When Si replacing Al near the interface of an amorphous Al₂O₃ layer on amorphous InGaZnO₄ (0.9 Å into the amorphous Al2O3 from interface 1) is calculated with HISS (remark: one site in one model; shallow levels aren't counted), the charge state stable throughout the band gap of amorphous InGaZnO₄ is 1 e.
We ran r2SCAN on Ga replacing Si near the interface of an amorphous SiO₂ layer on amorphous InGaZnO₄ (5.7 Å into the amorphous SiO2 from interface 1, at a site bonded to 4 O) (remark: one site in one model; shallow levels aren't counted) and found that its charge state stable throughout the band gap of amorphous InGaZnO₄ is -1 e.